Computed values

PbSnTe2 (P4/mmm) (+2.4% uniaxial strain along [001]) was studied in PBEsol, where its energy relative to the unstrained cell equals 6.753 meV/atom and its uniaxial stress, positive in tension equals 2.665 GPa.
Within MACE-MPA-0 (machine-learned potential), TaSiC2 (Pm) ((001) in-plane biaxial strain of -2%) is found to have an energy relative to the unstrained cell of 9.486 meV/atom and a mean in-plane stress, positive in tension of -6.154 GPa.